an AuTa₁₁N₁₂(01-12) slab (R32) was studied in DFT-r2SCAN, where its work function φ equals 4.23 eV. Within DFT-HSE06, cubic lanthanum indium oxide is found to have a calculated lowest direct bandgap of 4.52 eV. Within DFT-r2SCAN, the (100) facet of PaP (Fm-3m, cubic) is found to have a specific surface energy of 1.26 J m⁻². Within DFT-r2SCAN, the (111) facet of Al$_{16}$Rh$_7$Hf$_6$ (Fm-3m, cubic) is found to have a specific surface energy of 1.92 J m⁻². In$_{17}$Al$_6$O$_{36}$B (P1, triclinic) was studied in DFT-HSE06, where its calculated band-gap energy (incl. SOC) equals 2.94 eV. Na$_3$Ge$_3$Mo$_2$O$_{12}$ (Ia-3d, cubic) was studied in DFT-r2SCAN, where its deinsertion voltage for the most easily removed sodium atom equals 2.76 V, its partial atomic volume of the most easily extracted sodium atom equals 2.9 Å^3, its sodium binding energy (weakest-bound atom) equals 2.76 eV and its change in total magnetic moment of the cell on removing one Na atom equals -1 μB. Within r2SCAN+rVV10, MgP$_2$N$_4$ (I-4, tetragonal) is found to have a shear modulus of 94 GPa and an elastic modulus of 235 GPa. Within r2SCAN+rVV10, GaZr$_2$Sb$_3$ (P-4m2, tetragonal) is found to have a volumetric mass density of 7.65 g/cc, an energy above the convex hull of competing phases of -26 meV per atom, a cohesion energy of 4.59 eV atom⁻¹ and an electronic density of states at the Fermi level N(E$_F$) of 0.32 per eV per atom.